Computed values

gas-phase reaction Ru(CO)4(py) → Ru(CO)4 + pyridine, py: pyridine by CCSD(T)//PBE0-D3(BJ) -> bond dissociation enthalpy at 298 K 106.9 kJ/mol
interfacial Mg in the Cu(111)/Ti-TiN(111) coincidence interface (Ti-terminated TiN), most stable interstitial site, one solute atom per 0.66 nm², matched at 4:3 surface cells, rotated by 30°, TiN strained by -2.4% and -2.4% by r²SCAN (remark: not checked against measurements; an idealized interface, with no sites tried inside the TiN) -> segregation energy relative to a substitutional site in bulk Cu (negative = favorable segregation) 1.38 eV
a polycrystalline fluorite CoSi2 interconnect line with a 1 nm nonconducting liner, trench twice as deep as wide, 295 K, diffuse walls, grain length three times the conductor's width by r2SCAN + a Boltzmann-Landauer line model (remark: not checked against measurements; some of the line model's inputs missed their lab checks; the grain boundaries' resistance may not be converged; a grain boundary is taken without spin, though a magnetic state lies lower; the grain boundaries' resistance may depend on the cell) -> resistance per length, 12 nm wide trench 997 Ω/μm
H-covered Si(001)-2×1 with rebonded SB steps, reaction SiHSiH3(g) + H* → SiH2(SiH3)* (insertion in a surface bond) at a surface Si atom that is rebonded to a step, 4.73 nm² cell by r2SCAN+rVV10 -> formed Si-Si bond length in the final state (FS) 2.34 angstrom, interatomic distance of the newly created Si-H bond in the reaction product 1.49 angstrom
Ti3O [P-31c], r2SCAN structure by PBEsol + Boltzmann transport with a constant mean free path (remark: not checked against measurements) -> [ρ(B) − ρ(0)]/ρ(0) (orbital, B ⊥ J, mean of three axes, Bλ = 100 T nm) 1.8 %, [ρ(B) − ρ(0)]/ρ(0) (orbital, B ⊥ J, mean of three axes, Bλ = 1000 T nm) 45 %, orbital contribution to the longitudinal magnetoresistance at Bλ = 100 T nm, averaged over x, y and z 0.82 %, orbital contribution to the longitudinal magnetoresistance at Bλ = 1000 T nm, averaged over x, y and z 14 %
cubic ZrN (zirconium nitride) [Fm-3m], Ni incorporated on the Zr sublattice (Ni_{Zr}) by r²SCAN -> Bader charge on Ni 0.36 e, μ(Ni) 0.0 Bohr magnetons, V_rel -0.7 Å^3, minimum Ni-N distance 2.00 angstrom
Ta(HCl)NCl4 adsorbed on (10-11)-oriented ε-TaN terminated by nitrogen atoms by rev-vdW-DF2 (remark: this method missed its lab check; some starts fell apart, so it may be short-lived) -> ΔEf [Ta(s), HCl(g), NH3(g), H2(g) reference] -7.36 eV
low-density a-InGaZnO4 (ρ = 5.53 g/cm³), O atom (bonded to 2 In and 1 Ga at 1.83 to 2.13 Å), defect-free, quenched sample 4 by r2SCAN with semicore states (remark: such values missed their lab check; a learned potential made the glass) -> ¹⁷O quadrupole coupling constant (C_Q) 5.86 MHz
aq. reaction forming Ta(O)(OH)2(NH2) plus Ta(O)(OH)3 from H2O plus Ta(O)(OH)2(NHTa(O)(OH)2), undissociated molecules at 1 mol/L in pure water, no explicit solvent by ωB97M-V/C-PCM//B3LYP-D4 (remark: checked against only a few measurements) -> ΔG of reaction (25 °C) -30.7 kJ/mol
atomic F on F-precovered Ir(211) (14.6 F/nm²), 1.09 nm² cell by rev-vdW-DF2 (remark: this method missed its lab check on clean surfaces; the layer rearranges into a higher form than its reference, and a lower one may exist; the layer has a lower arrangement that the search missed) -> Ead (negative = bound) -2.83 eV, E_ads − E_ads(clean surface), positive if weaker 1.42 eV
unsupported 8-cation-layer (110) slab cleaved from ferroelectric o-Hf0.5Zr0.5O2 (Pca21), polar axis c, Hf and Zr in alternate planes, with 1 × (O replaced by 2 F) on each face per 37 Å² cell by r2SCAN+rVV10 (remark: not checked against measurements; the k-mesh can miss a band edge) -> bulk-referenced electron affinity (average of the two surfaces) 3.74 eV
V_O in TaN(001)/a-SiO2/TaN(001) with 4.0×10¹⁴ cm⁻² extra O, 2.2 Å from the electrode's outer plane at interface 1, at a site bonded to 1 Si + 1 Ta, 8.0×10¹³ per cm² by PBEsol (remark: one site in one model) -> Bader electron transfer from the defect to the electrode 0.28